Q: What does GGA-PBEsol give for Ni1 Sc2 Zn1 (P4/mmm, tetragonal)?
A: The a is 3.187 angstrom, the c-axis lattice parameter is 6.533 angstrom, the density is 5.353 g/cc, the mean nearest-neighbour (NN) spacing is 2.751 angstrom and the average nearest-neighbor distance around Ni (CN = 8) is 2.716 angstrom.

Task: estimate the r2SCAN meta-GGA result for F6 Hg1 Rb1 Sc1 (P312, trigonal).
Answer: formation energy -3.09 eV atom⁻¹

Q: What does PET-OMat-S (machine-learned potential) give for BaAg2Sn3 (P6/mmm)?
A: The bulk modulus B_0 is 46 GPa.

Q: What does mTASK give for Cs2AlCl5 (P4/mmm)?
A: The CBM effective mass is 0.80 m0.

Task: estimate the TM result for Rh1 Sb1 Se1 (P213, cubic).
Answer: formation energy -0.59 eV atom⁻¹

Q: What does AFQMC give for H6 Li2 O1 S3 (Cm, monoclinic)?
A: The cohesion energy is 3.109 eV atom⁻¹.

Q: What does GGA-PBEsol give for Mg4 N6 P1 Ta1 (Cm, monoclinic) (remark: without LO-TO splitting)?
A: The highest optical phonon frequency at Γ is 922 cm-1.

Q: What does GGA-PBEsol give for Ge1 Ti1 (Pnma, orthorhombic) (on the lattice of TiSi) (remark: doubtful)?
A: The electrical resistivity at 300 K is 20.4 μΩ·cm.
Experiment gives unstrained Ge1 Ti1 (Pnma) a resistivity of 152.2 μΩ cm (298 K).